Simulation summary

We ran r2SCAN on monoclinic Ta4V2Ge3C3 (C2/c, No. 15) and found that its orbital-resolved DOS at EF for Ta 5d (eV⁻¹ per Ta atom) is 0.38, its orbital-resolved DOS at EF for V 3d (eV⁻¹ per V atom) is 0.93, its orbital-resolved DOS at EF for Ge 4s (eV⁻¹ per Ge atom) is 0.027, its orbital-resolved DOS at EF for Ge 4p (eV⁻¹ per Ge atom) is 0.21 and its orbital-resolved DOS at EF for C 2p (eV⁻¹ per C atom) is 0.074. When NbPtSe4 (Cm) is calculated with r2SCAN+rVV10, the ε2 at 0.5 eV excluding the intraband (Drude) term is 38, the ε2 at 0.75 eV excluding the intraband (Drude) term is 21, the ε2 at 1 eV excluding the intraband (Drude) term is 7.8, the ε2 at 1.25 eV excluding the intraband (Drude) term is 5.5, the ε2 at 1.5 eV excluding the intraband (Drude) term is 8.3 and the ε2 at 2 eV excluding the intraband (Drude) term is 9.7. When orthorhombic YAg2Zn (Cmcm, No. 63) is calculated with r2SCAN, the single-crystal elastic constant C44 is 26.0 GPa, the single-crystal elastic constant C55 is 29.5 GPa and the single-crystal elastic constant C66 is 14.2 GPa. When orthorhombic GdYScSbO7 (Imma, No. 74) is calculated with r2SCAN, the magnitude of the spin contribution to the gadolinium magnetic moment in the presence of SOC is 6.84 μB.